Computed values

Rh3P2 in P-4m2, No. 115, DFT-r2SCAN optimised crystal structure | HSE06 + Boltzmann transport with a constant mean free path (remark: the same calculation in r2SCAN missed its lab check; the lattice has imaginary phonons at 295 K in one or more functionals) | single-band carrier concentration at 295 K from the absolute value of the mean R_H 14.9 ×10²² cm⁻³ | Hall mobility at 295 K normalized to a 1 nm mean free path 0.263 cm2/V·s
YNi12B6 in R-3m, No. 166, DFT-r2SCAN optimised crystal structure | LAK + Boltzmann transport with a constant mean free path (remark: the same calculation in r2SCAN missed its lab check) | single-band carrier concentration at 295 K from the absolute value of the mean R_H 23.0 ×10²² cm⁻³ | Hall mobility at 295 K normalized to a 1 nm mean free path 0.198 cm2/V·s